First-principles data

At the hybrid DFT (HSE06) level, the point defect N_O in monoclinic hafnium oxide (P21/c) (charge 0, spin 1/2, on the O site with 3 Hf at a mean 2.08 Å, about C1 symmetry, nucleus: Hf with 6 O at 2.03 to 2.25 Å and 1 N at 2.18 Å, 2.18 Å from the atom with the most spin) (remark: this charge is never the stable one; the isotropic part lacks core polarization) shows a principal ¹⁷⁷Hf hyperfine value (smallest in size) of -17.7 MHz, a principal ¹⁷⁷Hf hyperfine value (middle in size) of -18.3 MHz and a principal ¹⁷⁷Hf hyperfine value (largest in size) of -20.0 MHz.